First-principles data

r²SCAN run on hcp Ru (space group P63/mmc), (10-11) surface, 8.2 Å film finished: work function = 4.96 eV [observed: Ru (P63/mmc): work function = 4.8 eV (approximate)]
r²SCAN run on orthorhombic VNi3 (space group Pmmn), (100)-oriented surface, 4.0 Å slab finished: mean distance to the nearest neighbour = 2.333 Å, distance between the film's outermost nuclei = 2.072 Å, shortest distance between two atoms = 2.325 Å
N12 run on tetragonal NiCu8 (space group I4/mmm), (001)-oriented surface, 7.1 Å slab finished: work function = 4.20 eV
HSE06 run on tetragonal Rh3BSn (space group I4/mcm), antimony on the tin site (Sb_{Sn}), 1-in-6 replacement finished: density of states within about 0.4 eV of the Fermi level = 0.289 states/eV per atom